Formula & System & Method & Remark & Core-level C 1s binding-energy shift (relative to C bonded to 3 H and O in gaseous SiPh(OMe)3) [eV] \\
\hline
hydroxylated α-cristobalite SiO$_{2}$(101) (single silanols, 4.9 OH/nm²) & C atom (in C7H9O2Si; bonded to 3 H and O) of the adsorbed product of the step O-SiPh(OMe)2* + H2O → O-SiPh(OH)(OMe)* + MeOH (earlier: SiPh(OMe)3 binds at O-H and loses OMe as MeOH), 0.61 nm⁻² coverage & HSE06 ΔSCF on r²SCAN+rVV10 geometries & not checked against measurements; the product may have lower forms & -0.18 \\